PET-OMat-S (machine-learned potential) run on AgLiPtH2 (C2/c) (remark: doubtful: the cell and its end members may not have kept one structure) finished: excess enthalpy over a mechanical mixture of Immm PtAg2H2 and Immm PtLi2H2 = -1.674 meV per atom
DFT-PBEsol run on Ag3LiPt2H4 (C2) (remark: doubtful: the cell and its end members may not have kept one structure) finished: excess enthalpy over a mechanical mixture of Immm PtAg2H2 and Immm PtLi2H2 = 0.956 meV per atom